r2SCAN gives Pd4Cu5 (I4/mmm) a resistivity times mean free path along worst axis of 9.93 ×10⁻¹⁶ Ω m².